{"compound": "ordered Ge₁.₅Si₁.₅N₄", "space_group": "R3", "method": "DFT-PBE", "electron effective mass [m0]": 0.35}